DFT results

| Formula | Symmetry | Case | Functional | Remark | Defect-induced change in the 4f binding energy of one hafnium atom 3.2 Å from the center of the defect (initial-state model, relative to the perfect crystal) [eV] | Defect-induced change in the 4f binding energy of one hafnium atom 3.3 Å from the center of the defect (initial-state model, relative to the perfect crystal) [eV] | Initial-state Hf 4f core-level binding energy shift relative to the pristine crystal, averaged over 2 atoms at 3.4 Å from the defect center (lower value of 2 inequivalent site types at that distance) [eV] | Initial-state ΔEB(Hf 4f) w.r.t. perfect crystal (avg. of 2 atoms at r = 3.4 Å from defect center, higher-valued of 2 site types at this r) [eV] | Defect-induced change in the 4f binding energy of one hafnium atom 3.5 Å from the center of the defect (initial-state model, relative to the perfect crystal) [eV] |
|---|---|---|---|---|---|---|---|---|---|
| monoclinic HfO2 | P21/c | Na on Hf's site, charge -3 | r2SCAN meta-GGA | such values missed their lab check, which had only other elements; the frozen core may make Hf's shifts 10 to 20% too large | -0.90 | -0.65 | -0.80 | -0.66 | -0.66 |